formula; symmetry; case; method; remark; result
Ba3Ca; Fm-3m; -; MS2; -; mean atomic volume 57.7 Å³/atom
SbS2; P2_1; -; HSE06+D3(BJ); -; mean atomic volume 22.2 Å³/atom
wurtz-stannite Cu2CdSiSe4; -; +2% [100] uniaxial strain, lateral dimensions fixed; DD-PBE0; -; calculated min. direct gap 1.227 eV
CdSn3Se4; P4/mmm; +3% shear strain between [100] and [001]; hybrid DFT (HSE06); -; calculated E_gap 0.00 eV
InGa4As2Sb3; Imm2; +2% biaxial strain in the (001) plane, other dimensions held; DFT-PBEsol; without LO-TO splitting; highest optical phonon frequency at Γ 233 cm^-1
Hg5SSe4; I-4m2; constrained to the Cd5SSe4 lattice; DFT (r2SCAN); -; "mean nearest-neighbour (NN) spacing 2.625 Å; average distance from the Hg site to its 4 nearest neighbors 2.634 Å"
RbAgSc2S4; P-6m2; -; DFT (r2SCAN); doubtful: two programs disagree under PBEsol; hole effective mass mh* harmonically averaged over directions 0.648 mₑ
NiAsTe; P3m1; -; BEEF-vdW; -; lowest ω_opt(Γ) (< 0 if imaginary) 102.7 cm^-1